Calculated properties

Within r2SCAN on r2SCAN+rVV10 geometries, a vacuum-separated Hf0.5Zr0.5O2 (-111) slab containing 5 cation layers and constructed from the monoclinic structure (space group P21/c) (Hf/Zr alternating plane by plane, after adsorption of 5 H2O per side per 44 Å² cell) (remark: the same calculation in r2SCAN+rVV10 missed its lab check) is found to have a surface energy (mean of both faces, relative to the crystal and free H2O at 0 K) of -0.7 J/m² and an energy change from the bare film (per H2O taken up, negative if favorable) of -1.027 eV.
A pair made of an In atom occupying a Ga lattice site and H in an interstitial position in GaN (gallium nitride) (charge +1, Cs symmetry, local vibrational mode: the highest of 6, mainly a stretch of N-H) was studied in PBEsol at r2SCAN's lattice, where its harmonic wavenumber equals 3084 cm-1.
The reaction Ru(dmpd)2 → C14H21Ru* + H* (by C-H scission; Ru(dmpd)2 = bis(2,4-dimethylpentadienyl)ruthenium) at a full inhibitor layer of acetic acid (bound by AcOH → C2H3O2* + ½ H2; 7.6 per nm²), less one molecule per cell, on bare Ru(0001) (1.57 nm² cell) was studied in rev-vdW-DF2//r2SCAN+rVV10 (remark: not checked against measurements), where its transition-state energy (relative to the separated reactants) equals 1.77 eV, its activation barrier (from the adsorbed state) equals 2.26 eV and its shift of the transition-state energy by the inhibitor (inhibited less uninhibited surface, each at its best site) equals 4.72 eV.
Within ωB97M-V//ωB97X-D3(BJ), gaseous Ir(Me-amd)(CO) (name: carbonyl(N,N'-dimethylacetamidinato)iridium) is found to have a change in the cation's energy on relaxing from the neutral's geometry of -0.33 eV and a change in the anion's energy on relaxing from the neutral's geometry (the anion is rearranged) of -0.44 eV.
the aqueous cleavage of the Ge-Si bond of GeH(SiH3)F-SiH3 (a cluster model of SiGe) by OH⁻ (3 further explicit waters, etchant at 1 mol/L, associative path) was studied in r2SCAN-D4/SMD//B3LYP-D4 (remark: this method missed its lab check; no saddle was found, so a constrained structure stands in for it), where its Gibbs energy of the second transition state relative to the separated reactants (Ge-O forms and Ge-Si breaks, 25 °C) equals 147.2 kJ/mol.
gaseous Pd(acnac)2 (acnac: 4-methylamino-3-penten-2-onato) was studied in ωB97M-V//PBE0-D3(BJ), where its ground-state spin multiplicity equals 1.
the gas-phase reaction HCl + Si(OCH3)(OSiH3)3 → Si(OH)(OSiH3)3 + CH3Cl (second reactant: a molecular model of a methoxy group; surface modeled: silica) was studied in transition-state theory with Eckart tunneling on PBE0-D3(BJ)//ωB97X-D3(BJ) (remark: not checked against measurements), where its log10 of the rate constant in cm³ molecule⁻¹ s⁻¹ (100 °C, high-pressure limit) equals -45.2, its log10 of the rate constant in cm³ molecule⁻¹ s⁻¹ (200 °C, high-pressure limit) equals -38.6, its log10 of the rate constant in cm³ molecule⁻¹ s⁻¹ (300 °C, high-pressure limit) equals -34.2 and its log10 of the rate constant in cm³ molecule⁻¹ s⁻¹ (400 °C, high-pressure limit) equals -31.1.
Within RPBE//rev-vdW-DF2, SiF3I* -> SiF2I* + F* on PtSi(011) with Si termination, in the b < a < c setting (remark: further bonds break past the saddle) is found to have an energy of the transition state relative to the gas-phase reactant of 1.22 eV.